Computed values

monoclinic Ni2RhSe6 (C2/m, No. 12) by r2SCAN+rVV10 => width of hyperbolic range 0.00 eV, mean interband ε2 from 800 to 2500 nm 40